| formula | system | method | remark | result |
|---|---|---|---|---|
| amorphous In-Ga-Zn oxide (In:Ga:Zn = 2:1:2) | O atom (bonded to 3 In and 1 Zn; 3.34 Å from the defect) at interstitial H (charge -1; as a hydroxyl; nearest metals Zn at 2.4 Å, Zn at 2.4 Å, Zn at 2.6 Å, In at 2.9 Å and In at 3.0 Å) | LAK on r2SCAN geometries | such values missed their lab check; a learned potential made the glass; it may ionize in a larger cell; metals trap two of the electrons, and in HSE06 such forms are almost never as stable as charge +1; includes a lasting rearrangement of the glass | NQCC C_Q for ¹⁷O -2.00 MHz |
| the reaction RuO(CH2CHCHCH2)* → RuO* + CH2CHCHCH2* on Ru(10-11) | - | rev-vdW-DF2 | this method missed its lab check | activation energy (E$_{a}$) relative to the adsorbed reactant state 0.86 eV |
| the gas-phase ligand exchange MoI4 + Si2H6 → MoHI3 + SiH3SiH2I | - | transition-state theory with Eckart tunneling on PW6B95-D3(BJ)//ωB97X-D3(BJ) (ωB97X-V for some structures) | not checked against measurements | base-10 logarithm of the limiting high-pressure rate constant k$_{∞}$ in cm³ molecule⁻¹ s⁻¹ at 100 °C -22.8; base-10 logarithm of the limiting high-pressure rate constant k$_{∞}$ in cm³ molecule⁻¹ s⁻¹ at 200 °C -21.0; base-10 logarithm of the limiting high-pressure rate constant k$_{∞}$ in cm³ molecule⁻¹ s⁻¹ at 300 °C -19.8; base-10 logarithm of the limiting high-pressure rate constant k$_{∞}$ in cm³ molecule⁻¹ s⁻¹ at 400 °C -18.9 |
| electron-induced heterolytic cleavage BBr$_{2}$ → BBr⁺ + Br⁻ in the gas phase | - | CCSD(T)//ωB97X-D3(BJ) | not checked against measurements | thermochemical reaction threshold ΔE(0 K) 9.08 eV |
| polar orthorhombic (Pca21) Hf$_{0.5}$Zr$_{0.5}$O$_{2}$ with Cd on 9.38% of the cation sites and compensating vacancies on 4.69% of the O sites | fully relaxed (zero stress), one Zr$_{15}$Hf$_{14}$Cd$_{3}$O$_{61}$ SQS realization, single ferroelectric domain, Voigt axes 1 ∥ long lattice vector and 3 ∥ P counted from fluorite | r2SCAN+rVV10 | the polar phase is strongly distorted; a more distorted form of the stress-free polar phase is lower | frozen-ion elastic constant C33 432 GPa |
| the aqueous cleavage of the Sn-O bond of Sn(OH)3-OZn(OH)(H2O)2 (a cluster model of an oxide of In, Ga, Zn or Sn, such as IGZO or ITO) by HF2⁻ | 3 further explicit waters, etchant at 1 mol/L, a path on which the metal first binds the new group | PBE0-D3(BJ)/SMD//B3LYP-D4 | this method missed its lab check; in ωB97M-V/SMD it lies below a neighboring minimum, so is no barrier from that side; includes the metal's uptake of water; the metal may hold too few waters; forms with a further bridge, which can be much lower, were left out | ΔG‡(TS2, H transfer) measured from the separated reactants at 25 °C -76.4 kJ/mol |
| the reaction HCOOH* → HCOO* + H* on Mo(110) | - | r2SCAN+rVV10//rev-vdW-DF2 | the same calculation in rev-vdW-DF2 missed its lab check | activation energy (E$_{a}$) relative to the adsorbed reactant state 0.62 eV; TS energy vs. gas-phase reactant -1.32 eV |
| 3C-GaP | phosphorus self-interstitial, charge 0, spin 1/2, about Cs symmetry, nucleus: P with 1 P at 2.10 Å and 3 Ga at 2.31 to 2.41 Å, 2.1 Å from the atom with the most spin | PBEsol on HSE06 geometries | the isotropic part lacks core polarization; in a test radical the isotropic part was over 25% off the all-electron value | ³¹P isotropic hyperfine interaction a$_{iso}$ 13.2 MHz; ³¹P anisotropic hyperfine coupling constant b (A∥ = a + 2b) 49.3 MHz |
| SiCl$_{4}$ on δ-Ni$_{2}$Si(100), Ni-terminated, in the b < a < c axis setting | - | detailed balance with unit sticking on rev-vdW-DF2 | this method missed its lab check on binding energies | log10 of the rate constant for desorption in s⁻¹ at 200 °C 6.8; log10 of the rate constant for desorption in s⁻¹ at 300 °C 8.4; log10 of the rate constant for desorption in s⁻¹ at 400 °C 9.4 |
| β-Si$_{3}$N$_{4}$(0001) slab capped with 6.0 NH$_{2}$/nm² and 6.0 NH/nm² | etch step (*N)2(*NH)SiF + HCl(g) + NH3(g) → (*N)2SiClF···*NH2 + NH3(g) (HCl adding across the Si-N back bond (to *NH), with NH3 as the proton's relay), simulation cell of 1.50 nm² | transition-state theory on rev-vdW-DF2//r2SCAN+rVV10 | r2SCAN+rVV10 missed its lab check on barriers; a higher saddle may lie on the way; the saddle covers only a later part of the step | log₁₀[k(25 °C)/s⁻¹] for crossing the barrier from the path's starting point -27.3; log₁₀[k(250 °C)/s⁻¹] for crossing the barrier from the path's starting point -10.2; log₁₀[k(600 °C)/s⁻¹] for crossing the barrier from the path's starting point -1.1 |
| WOCl$_{4}$ adsorbed on clean Ge(100)-(2×2), primitive cell, buckled dimers | coverage 0.78 × 10¹⁴ cm⁻², molecular state | r2SCAN+rVV10 | at best metastable, as a reacted form is lower in r2SCAN+rVV10 | closest bonding distance of adsorbate W to surface Ge 2.59 Å; closest bonding distance of adsorbate Cl to surface Ge 2.35 Å; largest change in W–Cl bond distance upon adsorption 0.323 Å; largest change in W–O bond distance upon adsorption 0.032 Å |
| gas-phase protolysis Rh(Me-amd)(CO)2 + CH3OH → Rh(CH3O)(CO)2 + HMe-amd | HMe-amd: N,N'-dimethylacetamidine, Me-amd: N,N'-dimethylacetamidinate | r2SCAN-D4//ωB97X-D3(BJ) | the same calculation in ωB97M-V missed its lab check on activation energies; the saddle lies below the separated products | enthalpy barrier at 298 K with respect to the free reactants on the singlet potential energy surface 9.7 kJ/mol |
| amorphous Al$_{2}$O$_{3}$ surface bearing 7.2 OH groups per nm² | reaction C4H10O3P* + H* → BuPO3H2 at a full inhibitor layer of butylphosphonic acid (bound by BuPO3H2 + OH* → PC4H10O3* + H2O; 5.4 per nm²), A = 1.11 nm² per cell | HSE06-D3(BJ)//r2SCAN+rVV10 | r2SCAN+rVV10 missed its lab check on layers' densities and losses; a higher saddle may lie on the way; one patch of a glass that a learned potential made; the slab has a lower form | activation energy (E$_{act}$) 1.37 eV |
| a-InGaZnO$_{4}$ at a low density of 5.24 g/cm³ | Ga atom (neighbours O at 1.82, 1.83, 1.85 and 1.89 Å; nearest metal Zn at 3.13 Å; 4.71 Å from the defect) at an O vacancy (charge +1; the missing O was bonded to 2 Ga and 1 Zn; nearest metals Ga at 1.8 Å, Zn at 2.1 Å, Ga at 2.7 Å, Zn at 3.1 Å and Zn at 3.6 Å) | HSE06 on r2SCAN geometries | not checked against measurements; a learned potential made the glass; this method's Ga and In couplings were 30 to 70% too small in two measured radicals; the isotropic part lacks core polarization; this form is never the stable one in HSE06 | a$_{iso}$ for ⁶⁹Ga 54.6 MHz; gallium-69 principal hyperfine value of least magnitude 51.9 MHz; ⁶⁹Ga hyperfine coupling A$_{yy}$ (intermediate-magnitude principal value) 52.3 MHz; ⁶⁹Ga hyperfine principal value (largest in magnitude) 59.5 MHz |
| hydroxylated α-cristobalite SiO$_{2}$(101) with 4.9 single silanols per nm² | reaction O-Hf(NEtMe)3* + H2O2 → O-Hf(NEtMe)2(OOH)* + HNEtMe (co-reactant's ligand exchange; following O-H* + Hf(NEtMe)4 → O-Hf(NEtMe)3* + HNEtMe; the grafted Hf is bonded to one O and one OH of the surface), A = 1.63 nm² per surface cell | transition-state theory on RPBE//r2SCAN+rVV10 | r2SCAN+rVV10 missed its lab check on barriers; a barrierless path may exist | log₁₀ of the first-order rate constant for reaction from the adsorbed state, in s⁻¹, at 100 °C 8.6; log₁₀ of the first-order rate constant for reaction from the adsorbed state, in s⁻¹, at 200 °C 9.3; log₁₀ of the first-order rate constant for reaction from the adsorbed state, in s⁻¹, at 300 °C 9.8; log₁₀ of the first-order rate constant for reaction from the adsorbed state, in s⁻¹, at 400 °C 10.1 |
| gas-phase ion-pair formation e⁻ + ZnH(OMe) → ZnH⁻ + OCH3⁺ (rearranged) + e⁻ | - | PBE0-D3(BJ)//ωB97X-D3(BJ) | not checked against measurements | thermochemical reaction threshold ΔE(0 K) 10.07 eV |
| saturated AlN(10$\bar{1}$0) with one Al–NH$_{2}$ bond per topmost Al and one N–H bond per topmost N | band of the scissor of CH2 bonded to C and N (mixed with the antisymmetric deformation of CH3 bonded to C; antisymmetric deformation of CH3 bonded to N; 3 modes per cell) at the reacting site after the step N-H* + Hf(NEtMe)4 → N-Hf(NEtMe)3* + HNEtMe, in-plane cell area of 0.9 nm² | rev-vdW-DF2 | not checked against measurements; the product may have lower forms | infrared intensity per cell for polarization perpendicular to the surface 0.6 km/mol |
| gas-phase dissociative ionization e⁻ + InMe(SMe) → In(SMe) + CH3⁺ + 2 e⁻ | - | ωB97M-V//ωB97X-D3(BJ) | not checked against measurements | thermochemical reaction threshold ΔE(0 K) 10.64 eV |
| SiHCl$_{3}$ on Si(100)-(2×1) where every dimer carries one OH on one atom and one H on the other, the OH always on the same side of the row | coverage 0.85 × 10¹⁴ cm⁻², molecular state | rev-vdW-DF2//r2SCAN+rVV10 | not checked against measurements; at best metastable, as a reacted form is lower in r2SCAN+rVV10 | E$_{ad}$ (negative values indicate attraction to the surface) -0.40 eV |
| additional tin atom in the amorphous Cu$_{50}$Ta$_{50}$ matrix | starting positions at the largest voids, after relaxation, mean over sites | PBEsol on r2SCAN geometries | the same calculation in r2SCAN missed its lab check; a learned potential made the glass; other atoms move most in some hops; single hops understate the barrier to diffusion | minimum migration energy for one hop 1.16 eV |
| monoclinic HfO$_{2}$ | hafnium vacancy paired with a silicon dopant on a hafnium site, charge -3, spin 1/2, about C1 symmetry, nucleus: Si with 4 O at 1.58 to 1.72 Å and 1 Hf at 2.84 Å, part of the defect, 3.41 Å from the atom with the most spin | hybrid DFT (HSE06) | the isotropic part lacks core polarization | smallest-magnitude principal value of the ²⁹Si hyperfine tensor -0.36 MHz; ²⁹Si hyperfine parameter A$_{2}$ (principal values ordered by magnitude) 0.70 MHz; ²⁹Si HF tensor principal value A$_{ii}$ (largest in magnitude) 0.79 MHz |
| the gas-phase reaction HfCl4 + SiH(NH2)3 → HfHCl3 + SiCl(NH2)3 | second reactant: a molecular model of a hydride on nitride; surface modeled: silicon nitride | ωB97X-D3(BJ) | - | length of the reacting Hf–Cl bond in the first reactant 2.31 Å; Hf-Cl Mayer BO (reacting bond, reactant 1) 1.17; Hirshfeld partial charge on the Hf atom of the first reactant 0.66 e; internuclear distance of the reacting Si–H bond in the second reactant 1.49 Å; Mayer's bond order for the reacting silicon-hydrogen bond in the second-listed reactant 0.95; Hirshfeld charge of the silicon atom in the second reactant 0.42 e |
| wurtzite AlN with Ca on 4.17% of the cation sites and Zr on 4.17% of the cation sites | stress-free, one quasi-random Al44Ca2Zr2N48 cell, single domain | hybrid DFT (HSE06) | not checked against measurements | elastic stiffness constant C$_{11}$ 364 GPa; elastic stiffness constant C$_{12}$ 141 GPa; elastic stiffness constant C$_{13}$ 117 GPa; elastic stiffness constant C$_{33}$ 324 GPa; elastic stiffness constant C$_{44}$ 111 GPa |
| α-BeO | nitrogen dopant on an oxygen site, 1 × 10²⁰ cm⁻³ neutral defects, each with 1 unpaired spin | HSE06 (partly with r2SCAN force constants) + T-matrix and Boltzmann transport | the same calculation in r2SCAN missed its lab check; leaves out scattering by the defect's spin or reorientation | mode-averaged phonon-defect scattering rate at ν = 3 THz 3.3 ns⁻¹; mode-averaged phonon-defect scattering rate at ν = 4 THz 12 ns⁻¹; mode-averaged phonon-defect scattering rate at ν = 6 THz 88 ns⁻¹; mode-averaged phonon-defect scattering rate at ν = 8 THz 130 ns⁻¹; mode-averaged phonon-defect scattering rate at ν = 12 THz 65 ns⁻¹; mode-averaged phonon-defect scattering rate at ν = 16 THz 58 ns⁻¹ |
| adsorbed cyclo[CH$_{2}$CH$_{2}$CH$_{2}$CH$_{2}$CH$_{2}$] on the Si-terminated CoSi$_{2}$(111) surface | - | rev-vdW-DF2 | this method missed its lab check | adsorption energy, with more negative values meaning stronger binding -0.40 eV; formation energy relative to CH$_{4}$(g) and H$_{2}$(g) 3.06 eV |
| amorphous TiO2 | reaction Ti-O + NH3 → Ti-NH2 + H-O of one molecule with one Ti-O bond, at one 1.92 Å bond picked as typical, with the attacked Ti bonded to 6 O, and the leaving O to 3 Ti at angles of 97° and 155° to the bond, at the transition state | r2SCAN+rVV10 | a learned potential made the glass; other bonds change too; the attacked bond doesn't fully break | partial charge of the attacked titanium from Bader analysis 2.29 e; Bader charge on the leaving O atom -1.16 e; atoms-in-molecules (AIM) net charge of the molecule's nitrogen -1.41 e; partial charge (Bader) on the transferred H 0.56 e |
| loss of one H atom from adsorbed CH$_{2}$CH$_{2}$OH to the Cu(111) surface, leaving CH$_{2}$CHOH* and H* | - | r2SCAN+rVV10//rev-vdW-DF2 | the same calculation in rev-vdW-DF2 missed its lab check | activation energy (E$_{a}$) relative to the adsorbed reactant state 0.87 eV |
| the gas-phase dissociation HfH(NMe2)3 → Hf(NMe2)3 + H | - | B2GP-PLYP-D3(BJ)//ωB97X-D3(BJ) | not checked against measurements | bond dissociation energy D_0 3.51 eV |
| GaN:Sc (20.8 cat%), layered hexagonal structure with the layers fixed flat | no applied stress, one SQS realization with cell contents Ga$_{38}$Sc$_{10}$N$_{48}$ | HSE06 on r2SCAN+rVV10 geometries | this method missed its lab check | theoretical energy band gap (counting any defect levels) 2.75 eV |
| Zn$_{2}$SiO$_{4}$ in the amorphous state | reaction Zn-O + H2O → Zn-OH + H-O of one molecule with one Zn-O bond, for a single site chosen for its low-energy transition state, bond length 1.88 Å, the Zn under attack bound to 5 O and the departing O to 1 Si and 1 Zn at 145° to that bond | r2SCAN+rVV10 | this method missed its lab check on reaction energies; a learned potential made the glass; other bonds change too; the search is unsure in glasses with a metal; the molecule falls apart with no barrier; includes a lasting rearrangement of the glass; includes a settling of the glass itself | energy of reaction from the separated gas molecule and glass, negative when energetically favored -1.33 eV |
| Σ11 (113)[1-10] symmetric tilt grain boundary in rock-salt ZrN | - | RPBE | not checked against measurements | σ$_{GB}$ (grain boundary energy) 1.932 J m⁻² |
| gaseous AlMe(SH) | name: methyl(sulfanyl)aluminium | ωB97M-V//ωB97X-D3(BJ) | - | Al 3p weight in the hole orbital created by vertical ionization 34 %; Al 3s weight in the hole orbital created by vertical ionization 33 %; S 3p weight in the hole orbital created by vertical ionization 12 %; C 2p weight in the hole orbital created by vertical ionization 9 %; weight of the vertical-ionisation hole orbital outside the span of the occupied free-atom shells 7 %; r$_{rms}$ (ionized orbital, vertical ionization) 1.9 Å |